Rb2ZrClI2Br3 (Fmm2) by PET-MAD-S 1.6 (machine-learned potential) -> highest Gamma-point phonon wavenumber of the calculated cell 307.7 cm-1
Sr3Ag2Mg2P4 (P-3m1) by PET-OMat-S (machine-learned potential) -> lowest ω_opt(Γ) (< 0 if imaginary) 53.39 cm-1
Hg4SSe2Te (I-42m) by PET-MAD-S 1.6+D3(BJ) (machine-learned potential) -> stiffness matrix element C44 19.62 GPa, ν_H 0.385, longitudinal sound velocity v_l (polycrystalline) 2.874 km s⁻¹, isotropic aggregate V_S 1.242 km s⁻¹, Debye temperature (elastic) 134.9 K
AsB2Sb (P-4m2) by WC -> enthalpy of mixing ΔH_mix from the F-43m end members BAs and BSb 59.30 meV/atom
CsIrSe2 (R3m) by M11 -> calculated minimum direct band gap 6.545 eV
CaAl2O4 (P21/m), +1.6% biaxial strain in the (001) plane by SevenNet-0 (machine-learned potential) (remark: without LO-TO splitting) -> highest-frequency Γ mode without LO–TO splitting 656 cm-1
AsInS3Se (P1) by r2SCAN -> harmonic mean of the directional hole effective masses 0.923 m_e
Mg2S5SeSn4 (Pmm2) by vdW-DF -> calculated minimum direct band gap 0.871 eV